DFT results

According to r²SCAN, AlN (P63mc) (wurtzite structure, under a constant hydrostatic tension of 2 GPa, in tension along [0001], other stresses relaxed, stress and strain counted from the hydrostatic state) has a distance between the Al-N neighbours that the load stretches most (at 12.5% tensile strain) of 2.111 Å, a distance between the Al-N neighbours that the load stretches most (at 15% tensile strain) of 2.194 Å, a distance between the Al-N neighbours that the load stretches most (at 16.2% tensile strain) of 2.242 Å and a distance between the Al-N neighbours that the load stretches most (at 17.5% tensile strain) of 2.295 Å.